| Compound | System | Theory | Remark | max. harmonic vib. freq. of the guest (frozen host) [cm⁻¹] | Wavenumber of the guest's 2nd highest vibration in the harmonic approximation (sheet immobilised) [cm⁻¹] | 3rd highest guest harmonic frequency in the rigid-membrane approximation [cm⁻¹] |
|---|---|---|---|---|---|---|
| one C atom on isolated graphene with one C6 ring removed and the dangling bonds of its 6 rim carbons each saturated by one H | at the transition state for passing through | r²SCAN+rVV10 | changing places with one of the sheet's atoms may be far easier | 873 | 711 | 364 |